Relaxed structures from a DFT study of Sn on In's site near the interface of amorphous HfO2 on amorphous In3GaZn2O8

They can include metastable forms and reference structures, such as a clean host or a free molecule. Learned potentials proposed many of the starting structures, and made any amorphous part.

A periodic cell (Ga10Hf40In29O160SnZn20, charge +1), relaxed in r2SCAN:
260
Lattice="11 0 0 0 11 0 0 0 26.6804" pbc="T T T"
O 4.35 5.77 0.336
In 1.719 9.267 0.257
O 5.103 0.049 0.487
O 3.481 8.301 0.681
Ga 0.843 4.132 0.767
In 9.604 1.804 0.872
O 10.472 5.405 0.942
Zn 5.075 1.898 1.091
O 0.403 7.771 1.102
O 7.006 5.358 1.405
Zn 6.913 7.445 1.426
O 7.43 9.7 1.489
O 8.861 7.378 1.674
In 9.6 9.45 1.794
O 0.651 10.222 1.811
In 4.862 9.566 1.928
In 1.843 0.955 2.041
O 1.95 5.142 1.958
O 0.627 2.758 2.137
In 3.62 6.608 2.076
Zn 7.201 0.474 2.259
In 8.846 5.31 2.334
O 3.574 2.162 2.402
Zn 5.884 4.184 2.38
Ga 0.74 6.527 2.428
O 9.22 0.531 2.485
O 6.513 2.38 2.463
O 5.364 7.678 2.727
O 3.144 10.407 2.873
O 9.204 3.334 3.019
Zn 3.092 3.851 3.171
O 2.077 7.479 3.276
O 4.605 5.102 3.435
O 5.762 10.811 3.526
O 10.592 5.764 3.712
In 1.482 9.42 3.772
Zn 4.149 0.85 3.87
Sn 0.045 3.692 3.94
O 10.168 9.132 3.878
Zn 7.703 2.465 4.018
O 0.953 0.646 4.14
O 7.915 5.72 4.271
In 9.933 0.24 4.535
In 5.642 6.714 4.63
O 1.906 4.059 4.656
In 9.14 7.486 4.682
O 7.175 8.161 4.882
O 7.976 0.741 4.988
In 6.573 10.027 5.317
O 3.413 1.458 5.502
O 10.605 2.81 5.623
O 3.777 6.94 5.66
O 7.111 3.167 5.758
O 1.78 9.18 5.808
Ga 7.752 4.867 5.916
In 1.397 1.316 6.171
In 2.629 5.278 6.224
O 4.655 9.753 6.257
O 6.152 5.657 6.381
O 10.62 0.053 6.54
O 9.842 7.96 6.553
Ga 3.305 8.479 6.555
Ga 4.149 0.439 6.872
In 7.634 1.396 7.047
Zn 5.443 3.496 6.953
Zn 0.268 9.194 6.989
O 9.015 5.265 7.155
O 7.414 10.323 7.211
O 5.54 1.532 7.368
O 1.006 5.492 7.44
O 3.807 4.243 7.532
In 10.639 3.891 7.686
O 2.677 0.273 7.904
Ga 9.174 6.971 7.909
O 0.877 2.215 8.038
O 9.103 2.358 8.067
Zn 6.195 6.13 8.216
O 2.881 8.045 8.303
In 10.345 0.574 8.586
O 7.561 7.447 8.725
O 6.342 4.123 8.757
O 0.485 9.73 8.88
Zn 1.468 6.692 8.967
In 7.034 9.568 9.08
O 10.421 6.978 9.263
Zn 5.412 1.229 9.408
Zn 2.18 1.873 9.385
In 2.631 9.769 9.524
O 7.295 1.254 9.641
In 4.3 4.432 9.614
O 4.999 10.322 9.588
O 9.029 10.012 9.722
In 8.002 3.366 9.761
O 10.023 4.243 9.776
O 4.024 2.404 9.893
O 5.245 6.414 9.886
O 2.622 5.611 10.236
Ga 10.502 8.774 10.258
O 10.411 1.174 10.541
O 1.33 7.984 10.719
O 2.328 0.416 10.768
Ga 9.803 5.89 10.785
In 6.997 7.02 11.072
In 3.704 7.174 11.139
In 8.488 0.55 11.228
O 1.661 2.926 11.213
O 8.003 5.23 11.18
O 6.661 9.051 11.166
O 9.174 7.64 11.319
In 10.601 3.009 11.592
O 3.545 9.143 11.601
Ga 5.161 10.089 11.572
O 8.486 2.671 11.766
Zn 0.763 0.37 11.862
In 3.579 1.892 11.95
O 4.069 4.066 12.07
In 2.022 4.758 12.125
O 10.8 9.676 12.072
O 5.458 0.864 12.208
O 10.859 5.204 12.179
O 5.371 6.758 12.564
In 1.333 8.339 12.8
Zn 8.059 4.178 12.923
O 8.061 10.684 13.032
In 9.124 8.787 13.095
O 10.825 1.5 13.166
O 2.577 6.574 13.185
Ga 4.978 5.089 13.27
O 2.626 0.985 13.587
O 5.218 9.842 13.677
O 6.396 4.088 13.799
O 10.7 7.49 13.873
O 1.232 3.922 13.976
O 7.721 7.653 14.033
Zn 5.871 8.034 14.01
Hf 6.368 0.415 14.222
Zn 3.389 10.351 14.344
O 9.204 4.577 14.423
Hf 10.976 5.581 14.39
Zn 9.787 0.716 14.69
Hf 1.19 2.021 14.702
O 2.244 8.757 14.679
O 4.311 5.286 15.004
O 5.205 1.927 15.092
O 8.084 0.435 15.397
Hf 3.142 6.986 15.36
O 0.49 10.936 15.385
Zn 8.289 6.71 15.566
O 10.441 2.418 15.684
O 4.9 7.972 15.689
Hf 5.823 3.895 15.777
O 1.49 5.913 15.843
O 2.471 2.374 16.236
O 5.862 10.763 16.181
O 10.002 5.954 16.263
O 3.122 10.713 16.296
O 7.488 2.805 16.384
Hf 9.262 3.86 16.443
O 6.947 5.456 16.387
Hf 1.368 9.74 16.682
Hf 4.342 1.206 16.849
O 7.654 7.956 17.038
Hf 5.823 8.943 17.211
Hf 7.796 0.923 17.325
O 2.515 7.828 17.298
O 4.661 3.413 17.351
O 10.811 8.295 17.38
O 0.145 4.119 17.603
Hf 0.653 6.424 17.664
O 9.493 10.695 17.664
Hf 2.027 3.323 17.916
O 8.632 4.654 18.228
O 5.948 1.282 18.317
O 9.244 2.087 18.262
Hf 9.05 8.818 18.333
Hf 7.081 6.026 18.353
O 5.318 7.397 18.44
O 4.501 9.913 18.532
O 7.236 10.037 18.529
O 1.295 10.681 18.483
O 3.365 1.887 18.681
O 2.195 5.188 18.73
O 0.898 2.15 19.137
Hf 10.489 0.574 19.24
Hf 5.239 3.005 19.439
Hf 10.059 3.687 19.442
O 5.992 4.82 19.36
Hf 3.607 8.159 19.363
O 10.689 5.88 19.514
O 8.355 7.199 19.489
O 1.491 7.729 19.747
O 10.018 9.494 20.003
Hf 5.914 10.723 20.041
Hf 2.505 0.685 20.097
O 6.831 2.433 20.502
Hf 1.538 5.79 20.646
O 4.522 1.058 20.732
O 9.83 1.954 20.724
O 8.729 4.517 20.75
O 3.631 6.598 20.664
O 2.728 9.717 20.736
O 5.103 9.064 20.924
O 0.643 0.197 21.019
O 4.294 3.707 21.143
O 0.49 4.005 21.061
Hf 9.308 6.364 21.137
Hf 0.713 9.085 21.191
O 7.347 10.687 21.394
O 2.301 1.947 21.723
O 0.109 6.993 21.895
Hf 7.488 3.489 21.979
Hf 0.321 2.16 22.093
O 8.038 7.625 22.093
Hf 4.41 5.511 22.215
O 6.428 5.218 22.386
O 2.269 5.645 22.544
Hf 4.15 2.175 22.647
Hf 3.913 9.154 22.587
Hf 8.212 9.539 22.661
O 1.97 8.572 22.828
O 10.227 9.416 22.797
O 4.176 0.061 23.113
O 8.882 5.388 23.11
O 6.191 2.384 23.261
O 8.892 2.637 23.284
O 4.811 7.382 23.279
O 4.046 4.078 23.634
O 0.635 0.676 23.739
Hf 7.272 6.599 23.801
Hf 1.358 6.876 23.824
O 0.426 3.251 23.858
O 7.286 8.656 24.27
O 8.624 10.934 24.254
O 3.23 1.874 24.572
Hf 9.727 4.225 24.555
Hf 7.527 1.714 24.659
Hf 10.52 10.258 24.676
O 3.76 9.22 24.846
O 6.139 0.192 24.888
O 10.948 5.914 24.936
O 5.771 5.808 25
O 2.813 6.316 25.057
O 0.579 8.514 25.237
Hf 4.132 0.14 25.251
Hf 1.209 1.898 25.287
O 8.406 6.257 25.517
O 8.098 3.481 25.552
Hf 3.866 4.335 25.607
Hf 4.498 7.4 25.574
Hf 7.279 9.908 26.065
O 10.834 0.592 26.193
O 9.285 9.157 26.228
O 10.647 3.129 26.29
O 2.188 3.511 26.341
Zn 6.795 4.707 26.282
O 5.313 3.192 26.381
Hf 10.037 7.131 26.355
O 2.388 0.341 26.507
O 7.902 0.96 26.633
O 6.045 8.321 26.567

A periodic cell (Ga10Hf40In29O160SnZn20, charge +1), relaxed in HSE06:
260
Lattice="11 0 0 0 11 0 0 0 26.6804" pbc="T T T"
O 4.37 5.793 0.329
In 1.716 9.255 0.27
O 5.058 0.049 0.534
O 3.474 8.304 0.726
Ga 0.854 4.093 0.756
In 9.66 1.78 0.923
O 10.531 5.415 0.928
Zn 5.118 1.902 1.102
O 0.385 7.833 1.157
O 7.044 5.31 1.435
Zn 6.912 7.408 1.429
O 7.45 9.678 1.479
O 8.863 7.357 1.601
In 9.62 9.406 1.796
In 1.966 0.969 1.867
O 1.976 5.11 1.926
In 4.865 9.537 1.95
O 0.71 10.275 1.915
O 0.668 2.674 2.037
In 3.67 6.558 2.095
Zn 7.224 0.426 2.29
In 8.902 5.286 2.343
O 3.602 2.171 2.435
Zn 5.926 4.157 2.448
Ga 0.741 6.467 2.395
O 9.249 0.441 2.493
O 6.518 2.331 2.489
O 5.383 7.646 2.764
O 9.256 3.239 2.876
O 3.117 10.432 2.915
Zn 3.019 3.848 3.209
O 2.114 7.369 3.272
O 4.596 5.054 3.452
O 5.769 10.739 3.542
O 10.537 5.887 3.661
In 1.534 9.264 3.675
Zn 4.196 0.846 3.867
O 10.248 9.104 3.882
Zn 7.754 2.438 3.999
Sn 10.99 3.395 4.023
O 7.924 5.649 4.247
O 0.513 1.456 4.425
In 9.903 0.114 4.549
O 1.78 4.052 4.673
In 5.745 6.616 4.667
In 9.228 7.389 4.662
O 7.269 8.116 4.861
O 7.982 0.69 4.965
In 6.609 9.951 5.321
O 3.401 1.312 5.506
O 9.871 3.72 5.618
O 7.099 3.115 5.71
O 3.799 6.926 5.66
O 1.814 9.335 5.726
Ga 8.072 4.691 5.866
In 2.585 5.283 6.211
In 1.488 1.072 6.306
O 6.312 5.543 6.344
O 4.706 9.723 6.294
O 9.9 7.884 6.542
Ga 3.315 8.491 6.502
O 10.621 10.987 6.538
Ga 4.225 0.41 6.913
Zn 5.508 3.605 6.881
In 7.595 1.418 7
Zn 0.303 9.136 6.993
O 7.406 10.354 7.207
O 5.532 1.584 7.38
O 8.829 5.283 7.448
O 3.821 4.27 7.464
O 1.011 5.496 7.473
In 10.582 3.956 7.704
O 2.717 0.256 7.924
O 0.835 2.228 7.943
Ga 9.145 7.02 7.942
O 9.086 2.313 8.049
Zn 6.333 6.064 8.175
O 2.77 8.111 8.218
In 10.271 0.558 8.586
O 7.533 7.534 8.728
O 6.32 4.09 8.792
O 0.452 9.753 8.87
Zn 1.462 6.711 8.983
In 7.014 9.627 9.087
O 10.404 7.002 9.287
Zn 5.408 1.314 9.418
Zn 2.107 1.918 9.391
In 4.284 4.461 9.533
In 2.593 9.761 9.545
O 5.019 10.386 9.567
O 7.287 1.281 9.687
In 8.008 3.372 9.749
O 9.011 10.037 9.733
O 10.024 4.226 9.798
O 5.248 6.414 9.83
O 3.971 2.453 9.88
O 2.643 5.642 10.241
Ga 10.484 8.79 10.267
O 10.402 1.187 10.53
O 1.315 8.029 10.709
O 2.303 0.431 10.75
Ga 9.789 5.896 10.787
In 6.986 7.034 10.999
In 8.486 0.585 11.243
O 1.632 2.949 11.189
O 7.997 5.255 11.161
In 3.759 7.157 11.157
O 6.631 9.05 11.153
O 9.151 7.653 11.32
O 3.568 9.132 11.522
Ga 5.155 10.116 11.538
In 10.593 3.015 11.598
O 8.494 2.7 11.764
Zn 0.742 0.374 11.857
In 3.558 1.911 11.927
O 4.032 4.059 12.107
In 2.018 4.768 12.108
O 10.788 9.674 12.083
O 5.422 0.875 12.204
O 10.861 5.218 12.169
O 5.399 6.736 12.55
In 1.306 8.31 12.789
Zn 8.035 4.2 12.912
O 8.04 10.692 13.014
In 9.106 8.793 13.081
O 10.822 1.51 13.167
O 2.596 6.587 13.154
Ga 4.96 5.083 13.278
O 2.619 1.007 13.567
O 5.197 9.855 13.666
O 6.381 4.086 13.802
O 10.684 7.48 13.855
O 1.228 3.93 13.953
Zn 5.865 8.047 13.982
O 7.723 7.735 14.096
Hf 6.36 0.412 14.212
Zn 3.369 10.366 14.336
O 9.188 4.591 14.42
Hf 10.963 5.573 14.376
O 2.231 8.763 14.649
Zn 9.795 0.739 14.717
Hf 1.196 2.031 14.691
O 4.315 5.302 15.014
O 5.212 1.924 15.099
O 8.078 0.449 15.387
Hf 3.133 7 15.352
O 0.501 10.958 15.401
Zn 8.286 6.722 15.576
O 10.449 2.448 15.672
O 4.893 7.98 15.677
Hf 5.824 3.898 15.777
O 1.481 5.918 15.818
O 2.468 2.379 16.237
O 5.869 10.766 16.187
O 10.004 5.95 16.256
O 3.125 10.716 16.295
O 7.486 2.806 16.392
Hf 9.254 3.867 16.444
O 6.959 5.447 16.394
Hf 1.375 9.743 16.685
Hf 4.346 1.213 16.849
O 7.645 7.941 17.072
Hf 5.816 8.937 17.204
Hf 7.788 0.92 17.317
O 4.672 3.394 17.349
O 2.487 7.829 17.266
O 10.8 8.293 17.389
O 0.142 4.123 17.606
Hf 0.647 6.419 17.642
O 9.475 10.693 17.674
Hf 2.02 3.321 17.915
O 8.639 4.661 18.23
O 5.947 1.273 18.329
O 9.25 2.086 18.251
Hf 9.046 8.816 18.348
Hf 7.084 6.026 18.357
O 5.313 7.394 18.436
O 4.502 9.899 18.535
O 7.226 10.03 18.528
O 1.292 10.682 18.484
O 3.367 1.897 18.685
O 2.187 5.189 18.717
O 0.9 2.146 19.136
Hf 10.488 0.576 19.233
O 5.989 4.812 19.344
Hf 5.246 2.999 19.445
Hf 10.058 3.688 19.438
Hf 3.632 8.154 19.399
O 10.698 5.891 19.515
O 8.355 7.196 19.505
O 1.521 7.736 19.766
O 10.025 9.497 20.007
Hf 5.902 10.705 20.033
Hf 2.501 0.687 20.093
O 6.828 2.438 20.52
Hf 1.542 5.793 20.638
O 4.519 1.044 20.731
O 9.835 1.955 20.713
O 3.638 6.568 20.667
O 8.731 4.513 20.75
O 2.725 9.728 20.756
O 5.077 9.034 20.913
O 0.643 0.203 21.01
O 0.495 4.004 21.046
Hf 9.317 6.356 21.137
O 4.312 3.694 21.16
Hf 0.718 9.087 21.194
O 7.322 10.642 21.397
O 2.309 1.936 21.726
O 0.121 6.991 21.893
Hf 7.491 3.492 21.992
Hf 0.326 2.163 22.073
O 8.057 7.616 22.11
Hf 4.407 5.496 22.23
O 6.427 5.218 22.398
O 2.272 5.64 22.543
Hf 4.164 2.156 22.649
Hf 3.91 9.151 22.597
Hf 8.217 9.53 22.671
O 1.971 8.573 22.837
O 10.234 9.407 22.809
O 4.227 0.044 23.125
O 8.88 5.374 23.101
O 6.204 2.37 23.274
O 8.898 2.631 23.29
O 4.798 7.382 23.285
O 4.049 4.058 23.648
O 0.61 0.681 23.726
O 0.426 3.253 23.839
Hf 7.286 6.59 23.803
Hf 1.365 6.87 23.819
O 7.297 8.649 24.279
O 8.632 10.92 24.26
O 3.218 1.829 24.561
Hf 9.725 4.227 24.558
Hf 7.549 1.714 24.673
Hf 10.528 10.253 24.681
O 6.158 0.198 24.945
O 10.955 5.917 24.926
O 3.759 9.219 24.858
O 5.781 5.819 25.006
O 2.824 6.315 25.06
Hf 1.195 1.911 25.246
Hf 4.154 0.129 25.258
O 0.598 8.511 25.258
O 8.073 3.503 25.518
O 8.435 6.259 25.503
Hf 3.864 4.356 25.61
Hf 4.508 7.407 25.58
Hf 7.315 9.898 26.076
O 10.877 0.578 26.202
O 9.316 9.161 26.229
O 10.627 3.121 26.263
O 2.191 3.495 26.307
Zn 6.777 4.697 26.305
O 5.289 3.208 26.403
Hf 10.044 7.124 26.363
O 2.397 0.304 26.506
O 7.96 0.964 26.639
O 6.044 8.329 26.578

A periodic cell (Ga10Hf40In29O160SnZn20, net moment 1 μB), relaxed in HSE06:
260
Lattice="11 0 0 0 11 0 0 0 26.6804" pbc="T T T"
O 4.359 5.78 0.32
In 1.717 9.236 0.271
O 5.051 0.039 0.521
Ga 0.839 4.075 0.749
O 3.484 8.292 0.71
In 9.668 1.779 0.934
O 10.51 5.392 0.909
Zn 5.11 1.896 1.103
O 0.402 7.79 1.132
O 7.031 5.307 1.427
Zn 6.908 7.405 1.422
O 7.438 9.675 1.467
O 8.862 7.35 1.57
In 9.616 9.395 1.8
In 1.95 0.953 1.859
O 1.966 5.084 1.927
O 0.703 10.243 1.895
O 0.626 2.623 1.975
In 4.858 9.535 1.954
In 3.672 6.542 2.094
Zn 7.226 0.412 2.315
In 8.892 5.28 2.338
O 3.588 2.166 2.424
Ga 0.745 6.451 2.397
O 9.242 0.423 2.488
O 6.503 2.317 2.487
Zn 5.936 4.15 2.47
O 5.384 7.641 2.751
O 9.233 3.234 2.87
O 3.108 10.424 2.91
Zn 3.019 3.834 3.232
O 2.119 7.362 3.264
O 4.594 5.052 3.454
O 5.761 10.729 3.546
O 10.535 5.868 3.659
In 1.529 9.256 3.695
Zn 4.19 0.849 3.854
O 10.25 9.093 3.883
Zn 7.749 2.438 3.998
Sn 10.974 3.437 4.034
O 7.914 5.646 4.245
O 0.505 1.487 4.423
In 9.913 0.118 4.545
O 1.79 4.052 4.699
In 5.744 6.613 4.669
In 9.226 7.39 4.676
O 7.261 8.111 4.877
O 7.981 0.688 4.964
In 6.611 9.95 5.332
O 3.406 1.324 5.499
O 9.855 3.746 5.644
O 7.091 3.117 5.712
O 3.814 6.928 5.677
O 1.825 9.309 5.749
Ga 8.071 4.695 5.874
In 2.59 5.288 6.219
In 1.484 1.119 6.299
O 4.712 9.73 6.318
O 6.311 5.539 6.354
O 10.632 0.004 6.547
Ga 3.33 8.487 6.525
O 9.894 7.899 6.56
Ga 4.222 0.424 6.904
Zn 5.504 3.61 6.88
In 7.601 1.425 6.987
Zn 0.304 9.151 6.993
O 7.415 10.362 7.222
O 5.535 1.587 7.392
O 3.818 4.264 7.48
O 8.81 5.295 7.474
O 1.015 5.512 7.49
In 10.578 3.975 7.713
O 2.719 0.288 7.928
O 0.831 2.249 7.957
Ga 9.141 7.033 7.955
O 9.076 2.319 8.069
Zn 6.344 6.066 8.179
O 2.81 8.112 8.258
In 10.277 0.564 8.587
O 6.319 4.093 8.809
O 7.53 7.546 8.751
O 0.466 9.755 8.884
Zn 1.467 6.723 8.989
In 7.016 9.646 9.098
O 10.402 7.01 9.302
Zn 5.404 1.319 9.413
Zn 2.117 1.928 9.387
In 4.288 4.467 9.534
In 2.61 9.785 9.539
O 5.004 10.39 9.59
O 7.279 1.268 9.713
O 9.02 10.037 9.748
In 8.008 3.368 9.752
O 10.025 4.233 9.813
O 5.252 6.421 9.835
O 3.976 2.46 9.898
O 2.648 5.644 10.255
Ga 10.494 8.793 10.273
O 10.406 1.191 10.535
O 1.32 8.019 10.725
O 2.31 0.441 10.759
Ga 9.791 5.903 10.796
In 6.989 7.045 10.996
In 3.758 7.176 11.138
O 1.634 2.955 11.202
O 7.998 5.264 11.174
O 6.63 9.061 11.168
In 8.495 0.584 11.251
O 9.152 7.658 11.335
Ga 5.152 10.123 11.55
In 10.595 3.021 11.596
O 3.56 9.141 11.555
O 8.497 2.703 11.773
Zn 0.744 0.378 11.854
In 3.56 1.916 11.935
O 4.029 4.058 12.129
In 2.022 4.775 12.115
O 10.796 9.679 12.094
O 5.423 0.88 12.228
O 10.865 5.228 12.182
O 5.392 6.743 12.551
In 1.314 8.316 12.797
Zn 8.039 4.208 12.913
O 8.05 10.697 13.028
In 9.111 8.796 13.089
O 10.825 1.514 13.168
O 2.588 6.588 13.182
Ga 4.963 5.092 13.281
O 2.621 1.009 13.576
O 5.201 9.857 13.678
O 6.386 4.097 13.808
O 10.69 7.49 13.871
O 1.23 3.934 13.965
Zn 5.866 8.047 13.98
O 7.725 7.742 14.105
Hf 6.362 0.415 14.214
Zn 3.373 10.368 14.337
O 9.192 4.598 14.424
Hf 10.97 5.58 14.38
Zn 9.793 0.738 14.709
Hf 1.195 2.034 14.691
O 2.231 8.769 14.663
O 4.318 5.303 15.02
O 5.215 1.928 15.103
O 8.079 0.454 15.393
Hf 3.134 6.997 15.352
O 0.498 10.957 15.4
Zn 8.291 6.72 15.576
O 10.447 2.445 15.673
O 4.894 7.98 15.677
Hf 5.825 3.9 15.779
O 1.485 5.918 15.828
O 2.469 2.38 16.237
O 5.87 10.769 16.189
O 10.008 5.954 16.261
O 3.126 10.72 16.296
O 7.487 2.811 16.393
Hf 9.258 3.868 16.441
O 6.958 5.451 16.393
Hf 1.377 9.742 16.678
Hf 4.347 1.215 16.85
O 7.646 7.942 17.07
Hf 5.817 8.938 17.202
Hf 7.789 0.922 17.319
O 4.668 3.397 17.349
O 2.493 7.831 17.273
O 10.803 8.296 17.386
O 0.145 4.12 17.603
Hf 0.65 6.423 17.649
O 9.475 10.693 17.671
Hf 2.024 3.321 17.915
O 9.252 2.086 18.248
O 8.641 4.661 18.224
O 5.949 1.275 18.327
Hf 9.047 8.816 18.345
Hf 7.087 6.027 18.355
O 5.316 7.395 18.434
O 4.503 9.899 18.53
O 7.227 10.03 18.525
O 1.294 10.681 18.478
O 3.368 1.894 18.682
O 2.19 5.189 18.714
O 0.903 2.143 19.129
Hf 10.492 0.574 19.229
O 5.987 4.815 19.335
Hf 5.248 3 19.447
Hf 10.06 3.685 19.434
Hf 3.628 8.152 19.392
O 10.697 5.887 19.51
O 8.359 7.196 19.5
O 1.516 7.73 19.756
O 10.025 9.498 20.001
Hf 5.902 10.701 20.032
Hf 2.504 0.683 20.09
O 6.832 2.447 20.515
Hf 1.542 5.79 20.637
O 4.523 1.042 20.725
O 9.838 1.95 20.705
O 8.727 4.508 20.736
O 3.637 6.569 20.661
O 2.726 9.722 20.744
O 5.08 9.033 20.908
O 0.646 0.196 21.002
O 0.496 4.002 21.035
Hf 9.316 6.348 21.138
O 4.306 3.694 21.151
Hf 0.718 9.083 21.191
O 7.328 10.641 21.387
O 2.31 1.932 21.717
O 0.121 6.986 21.885
Hf 7.496 3.493 21.997
Hf 0.327 2.155 22.072
O 8.058 7.611 22.1
Hf 4.404 5.496 22.229
O 6.423 5.214 22.389
O 2.27 5.638 22.536
Hf 4.165 2.154 22.648
Hf 3.914 9.144 22.595
Hf 8.223 9.525 22.661
O 1.974 8.568 22.824
O 10.239 9.401 22.796
O 4.222 0.041 23.114
O 8.873 5.362 23.081
O 6.204 2.364 23.259
O 8.905 2.622 23.279
O 4.806 7.375 23.271
O 4.048 4.054 23.637
O 0.607 0.679 23.711
O 0.431 3.253 23.819
Hf 7.282 6.587 23.8
Hf 1.363 6.87 23.82
O 8.636 10.914 24.242
O 7.3 8.646 24.262
O 3.219 1.827 24.551
Hf 9.725 4.221 24.554
Hf 7.551 1.705 24.667
Hf 10.529 10.247 24.68
O 3.771 9.21 24.84
O 6.157 0.192 24.932
O 10.952 5.912 24.91
O 5.777 5.811 24.998
O 2.825 6.312 25.044
Hf 1.187 1.906 25.239
O 0.601 8.504 25.243
Hf 4.15 0.124 25.254
O 8.052 3.509 25.486
O 8.436 6.249 25.48
Hf 3.858 4.344 25.603
Hf 4.509 7.399 25.582
Hf 7.317 9.896 26.071
O 10.873 0.572 26.184
O 10.612 3.114 26.223
O 9.315 9.154 26.213
O 2.176 3.5 26.285
Zn 6.762 4.682 26.306
O 5.28 3.187 26.381
Hf 10.041 7.115 26.358
O 2.391 0.289 26.482
O 6.059 8.312 26.549
O 7.971 0.961 26.615
